Computed values

compound & functional & shortest Si-C distance to the leaving ligand in the reactant [Å] & longest silicon-carbon distance to the departing ligand in the reactant [Å] & total Wiberg-Mayer bond order to the leaving ligand & relaxed force constant (1/compliance constant) of the scissile bond [N/m] & QTAIM charge of the leaving ligand in the reactant [e] & electronic bond dissociation energy without fragment relaxation [kJ/mol] \\
\hline
gas-phase reaction SiCpH3 → SiH3 + Cp & PBE0-D3(BJ) & 1.904 & 3.490 & 0.94 & 240 & -0.68 & 357 \\
gas-phase reaction Si(allyl)H3 → SiH3 + allyl & PBE0-D3(BJ) & 1.886 & 3.735 & 0.93 & 266 & -0.68 & 366 \\
gas-phase reaction Si(allyl)F3 → SiF3 + allyl & PBE0-D3(BJ) & 1.841 & 3.729 & 0.85 & 312 & -0.66 & 413 \\